Computed values

## (0001)-oriented β-Si₃N₄ with surface concentrations of 6.0 × 10¹⁴ NH₂/cm² and 6.0 × 10¹⁴ NH/cm², surface N atom (bonded to H and Si, and to Si of the adsorbate; 0.1 Å below the adsorbate-free surface's top heavy atom) beside the adsorbed product of the step N-H* + N-SiHCl2* → (N)2SiHCl* + HCl (earlier: SiHCl3 binds at N-H and loses Cl as HCl), adsorbed at a surface density of 0.67 × 10¹⁴ per cm²
r2SCAN+rVV10 results
remark: the product may have lower forms
nitrogen–hydrogen bond length: 1.01 Å
nitrogen–silicon bond length: 1.72 Å
N–Si(ads) bond length: 1.72 Å

## clean (100)-oriented MgO surface, N atom (bonded to H and 2 C, and to Mg of the surface) of intact adsorbed HNMe2, adsorbed at a surface density of 0.71 × 10¹⁴ per cm²
r2SCAN+rVV10 results
nitrogen–hydrogen bond length: 1.02 Å
nitrogen–carbon bond length: 1.46 Å
bond length between adsorbate N and surface Mg: 2.28 Å
vertical distance above the highest heavy atom of the adsorbate-free surface: 2.4 Å